DFT results

formula, symmetry, system, functional, remark, ΔE_sub [eV]
CaNi4Au8, C2/m, "Pt substituting for Au (14-fold site), 1 in 16", PET-OMAD-S (machine-learned potential), -, 0.1
SrAgBiSe3, No. 11, "point defect Sn(Bi), 1 of 4 replaced", r2SCAN+rVV10, -, 0.4
Cd3S2Te, No. 43, "point defect Se(S) (site 3 of 3), 1 of 8 replaced", HSE06, doubtful: it includes the strain energy of another functional's geometry, -0.1
B2 YZn, -, "point defect Ga(Zn), 1 of 16 replaced", SevenNet-l3i5 (machine-learned potential), -, -0.5
WMo2S5Te, P3m1, "Sb substituting for Te, 1 in 7", r2SCAN+rVV10, -, 0.9
HfTaV2Ge2, No. 99, "point defect Ti(Hf), 1 of 4 replaced", HSE06, -, 0.2
RuIrCu2Al8, No. 21, "point defect Pb(Al) (next to 11 Al, 2 Cu, 1 Ir and 1 Ru), 1 of 24 replaced", r2SCAN, -, 1.4
Ag5Al7, No. 10, "point defect Sn(Al) (next to 7 Ag and 5 Al), 1 of 14 replaced", TM, doubtful: it includes the strain energy of another functional's geometry, 0.2
Ca2AgO6At, No. 146, "point defect Cl(At), 1 of 4 replaced", HSE06, doubtful: it includes the strain energy of another functional's geometry, 5.5
Hf4InSn, No. 124, "point defect Nb(Hf), 1 of 16 replaced", PBEsol, -, 0.4
MgPd2Ga, No. 194, "point defect Sn(Ga), 1 of 8 replaced", PBEsol, -, 0.2
LaSc3Al8, No. 8, "point defect Hf(Sc) (next to 12 Al, 3 La and 1 Sc), 1 of 9 replaced", r2SCAN, -, 0.4
wurtzite-stannite Cu2HgSiS4, -, "point defect Ru(Si), 1 of 4 replaced", r2SCAN, -, 1.9
cubic Laves phase PuIr2, -, "point defect Zr(Pu), 1 of 8 replaced", PBEsol, -, 0.1
Cu2Al3, No. 164, "point defect Pb(Cu), 1 of 12 replaced", HSE06, -, 3.3
rhombohedral Ba2BiTaO6, -, "point defect Te(Bi), 1 of 4 replaced", r2SCAN, -, 2.2
TiZrTaSe6, -, "Cd substituting for Ti in a sheet, 1 in 4", HSE06, doubtful: it includes the strain energy of another functional's geometry, 2.8
Th5Pb4, P63/mcm, "Sb substituting for Pb (9-fold site), 1 in 16", PBEsol, -, -1.2
WCoPt2, No. 139, "point defect Hf(W), 1 of 9 replaced", N12, doubtful: it includes the strain energy of another functional's geometry, -2.6
Sr4PSe2, No. 11, "point defect C(P), 1 of 4 replaced", BLYP, doubtful: it includes the strain energy of another functional's geometry, 3.6
Y6NiBr10, No. 2, "point defect Se(Br) (site 4 of 5), 1 of 20 replaced", HSE06, -, 0.8
rock-salt tin monoselenide, -, "point defect Br(Se), 1 of 16 replaced", r2SCAN, "doubtful: the cells may differ in a second way, such as a distortion that only some of them made, so their differences needn't come from the stated change", 0.1
Pd3Au4Bi, I4/mmm, "Pt substituting for Pd (next to 8 Au and 4 Pd), 1 in 15", HSE06, -, 0.4
La2Cu4AlSn3, C222, "In substituting for Sn (4-fold site), 1 in 9", r2SCAN+SOC, -, 0.2
Pb2CoTeO6, C2/m, "Cr substituting for Co, 1 in 4", PBEsol, -, -2.3
YbAu4, No. 12, "point defect In(Au), 1 of 24 replaced", r2SCAN, -, -0.1
A15 Ta3Au, -, "point defect Mo(Ta), 1 of 24 replaced", PBEsol, -, 0.1
Co5Pt7, No. 8, "point defect Ni(Co) (site 4 of 5), 1 of 15 replaced", HSE06, doubtful: it includes the strain energy of another functional's geometry, 0.5
Ge3Si7C2, P3m1, "Sb substituting for Ge (next to 1 Ge and 3 Si), 1 in 12", vdW-DF3-opt1, doubtful: it includes the strain energy of another functional's geometry, 1.1
TaW2MoP4, No. 156, "point defect Sb(P) (next to 3 Mo and 3 W), 1 of 16 replaced", PBEsol, -, 3.0
In3NAsSb, No. 44, "point defect Cd(In) (site 1 of 3), 1 of 15 replaced", AM05, doubtful: it includes the strain energy of another functional's geometry, -0.1
PbSn3Te4, No. 65, "point defect Sb(Te) (next to 2 Pb and 4 Sn), 1 of 16 replaced", r2SCAN, -, 0.9